Simulation summary

We ran rev-vdW-DF2 on the point defect Vac(Nb)[0] in niobium tungsten telluride (NbWTe4) (P-6m2) (24-atom supercell, referenced to the pure elements) and found that its energy of formation is 2.48 eV.